Computed values

At the MACE-MPA-0 (machine-learned potential) level, AsCd$_{2}$GeP$_{3}$Sn (P1) shows a volume per atom of 25.4 Å³/atom.
Measurements on unstrained Li3N (P6/mmm) find a band gap of 2.2 eV (300 K). According to HSE06, beta-Li3N (P63/mmc) (+3% shear strain between [11-20] and [1-100]) has a theoretical E$_{gap}$ of 2.26 eV.